Computed values

Ta2Ru3Al (No. 123), (101) face, thickness t = 11.8 Å | DFT (PBEsol) | surface energy 3.17 J/m²
GaAlS3 (No. 62), (010) face, thickness t = 7.1 Å | HISS (remark: doubtful: it includes the strain energy of another functional's geometry) | surface energy 0.45 J/m²